Calculated properties

| Compound | Case | Functional | Remark | Result |
|---|---|---|---|---|
| H_i near the interfaces of HfO2 with a SiO2 interlayer on Si(110) | 3.4 Å into the Si from interface 1, the upper (110) face of Si against SiO2, bonded to 2 Si at charge +1, bonded to 1 Si at charge -1, Fermi level at the VBM of Si, against H2 molecules | hybrid DFT (HSE06) | one site in one model; its depth differs with its charge; not checked against measurements | E_form(q = -1) 2.47 eV |
| CHCHCCHCC adsorbed on Ir(100) | - | RPBE//rev-vdW-DF2 | the same calculation in rev-vdW-DF2 missed its lab check | reaction energy of formation from gaseous CH4 and gaseous H2 7.42 eV |
| vacant O site in amorphous In–Al oxide (In:Al = 2:1) | averaged over sites, EF = CBM, ½O2 reference | DD-PBE0 | a learned potential made the glass; not checked against measurements | E_form, charge state +2 4.02 eV |
| CHCHC on the Al/Cu-terminated (101) facet of the θ phase of CuAl2 | - | r2SCAN+rVV10//rev-vdW-DF2 | the same calculation in rev-vdW-DF2 missed its lab check | reaction energy of formation from gaseous CH4 and gaseous H2 4.49 eV |
| Pt(CH3)3Cp adsorbed on Si-terminated PtSi(011) (axes b < a < c) precovered with 5.7 Cl per nm² | 1.58 nm² cell | optB88-vdW//rev-vdW-DF2 | the same calculation in rev-vdW-DF2 missed its lab check on clean surfaces | formation energy (against Pt(CH3)3Cp(g)) -0.60 eV |
| Ge on Si's site near the interface of SiO2 on Si0.75Ge0.25(110) strained to Si | 0.6 Å into the amorphous SiO2 from interface 1, at a site bonded to 4 O, Fermi level at the VBM of Si0.75Ge0.25, against Ge and Si | hybrid DFT (HSE06) | one site in one model; not checked against measurements | E_form(q = 0) 3.08 eV |
| Si on C's site near the interface of nitrided SiO2 on the polar faces of 4H-SiC | 0.7 Å into the 4H-SiC from interface 1, the Si face, (0001), of 4H-SiC against nitrided SiO2, at a site bonded to 4 Si, Fermi level at the VBM of 4H-SiC, against Si and graphite | hybrid DFT (HSE06) | one site in one model; includes a wider rearrangement of the stack; its rebonding leaves an atom further out short of a bond; not converged with the cell's size; not checked against measurements | E_form(q = +4) 1.98 eV |
| interstitial hydrogen close to the interface between HfO2 and GaN(0001) | depth 3.9 Å in a-HfO2 from interface 1 (Ga-face GaN (0001) against HfO2), coordinated by 1 O at q = +1, by 3 Hf at q = -1, EF = E_VBM(GaN), H2-molecule reference | DFT (r2SCAN) | one site in one model; includes a wider rearrangement of the stack; not checked against measurements | E_form(q = +1) -3.85 eV |